First-principles data

Task: estimate the r²SCAN result for tetragonal Ba2Nb5O9 (P4/mmm, no. 123).
Answer: E_f -2.82 eV/atom

Q: What does HSE06 with spin-orbit coupling give for sulvanite Cu3NbSe4 (P-43m, no. 215)?
A: The overall single-axis fraction of the CBM spin texture (HSE06) is 33 %, the HSE06+SOC band gap indirectness (E_dir − E_g) is 0.55 eV, the valley splitting energy at the top of the valence band with the HSE06 hybrid functional is 0.000 meV and the relative weight of the Rashba component in the HSE06 conduction-band-edge spin texture is 0.00 %.

Q: What does r2SCAN+rVV10 give for hexagonal W5N6 (P63/mcm, no. 193)?
A: The atomic volume is 10.5 A^3/atom.

Q: What does DD-RSH-CAM with spin-orbit coupling give for orthorhombic ZnAlON (Pmc21, no. 26)?
A: The calculated bandgap is 4.48 eV.

Q: What does r²SCAN give for orthorhombic Sc6MgIr5 (Immm, no. 71)?
A: The atomic volume is 17.1 A^3/atom.

Task: estimate the r²SCAN result for the orthorhombic HfCrB4 (221) surface (Cmmm, no. 65).
Answer: E_surf 2.49 J/m^2

Q: What does r²SCAN give for monoclinic LaTiOSe2 (C2/m, no. 12)?
A: The E_f is -2.44 eV/atom.

Task: estimate the isotropic Eliashberg theory in r2SCAN result for orthorhombic Zr4C3O (Cmmm, no. 65).
Answer: T_c from the isotropic Eliashberg equations using r2SCAN with any SOC correction applied 0.6 K

Task: estimate the r²SCAN result for the tetragonal BaSiP2 (211) surface (I-42d, no. 122).
Answer: E_surf 0.73 J/m^2

Q: What does r²SCAN give for tetragonal RbAu3In4 (P4/mmm, no. 123)?
A: The net magnetic moment μ is 0.00 μ_B/atom.

Task: estimate the HSE result for Na2HgSnS4 (I-4).
Answer: calculated minimum direct energy gap 2.63 eV, volumetric mass density 3.77 g/cm^3 and decomposition energy (negative if stable) 0 meV/atom

Q: What does r²SCAN give for the (131) surface of LiLa4GaO8 (Cmmm)?
A: The valence band maximum below the vacuum level is 5.72 eV.

Task: estimate the r2SCAN+rVV10 result for orthorhombic Na3CuTe2 (Pnma, no. 62).
Answer: largest eigenvalue of κ_lat (r2SCAN, phonon BTE, T = 300 K) 1.35 W m-1 K-1

Q: What does r²SCAN give for Ca2Sn3O8 (C2/m)?
A: The volumetric mass density is 5.20 g/cm^3, the decomposition energy (negative if stable) is 16 meV/atom and the cohesion energy is 5.13 eV/atom.

Q: What does optB86b-vdW give for rhombohedral Sr2N (R-3m, no. 166)?
A: The E_f is -0.69 eV/atom.

Q: What does strained cells' levels (r2SCAN, without spin-orbit coupling) give for trigonal Na2SO3 (P-3, no. 147)?
A: The conduction-band deformation potential is 0.6 eV.